DFT results

HISS gives a regular Si-O bond adjacent to the SiO<sub>2</sub>/4H-SiC(11-20) interface (0.2 Å into the 4H-SiC from interface 1, total charge 0, reaction: Si-O + H2 → Si-H + H-O) (remark: one path at one site in one model; not checked against measurements) an initial-state energy relative to the isolated neutral site and gas-phase H<sub>2</sub> of 0.07 eV, a TS energy referenced to the separated reactants, neutral site and gas-phase H<sub>2</sub> of 3.35 eV and a formation energy of the final state from the neutral site and gas-phase H<sub>2</sub> of 1.79 eV. r2SCAN+rVV10 predicts that O vacancy in the vicinity of the a-SiO<sub>2</sub>/a-HfO<sub>2</sub> interface (model no. 2) (1.0 Å into the amorphous HfO2 from interface 1, total charge 0, reaction: the O vacancy + H2 → 2 H on its cations) (remark: one path at one site in one model; the H2 is bound to the site; the start is hardly a minimum; not checked against measurements) has an initial-state energy relative to the isolated neutral site and gas-phase H<sub>2</sub> of 0.40 eV.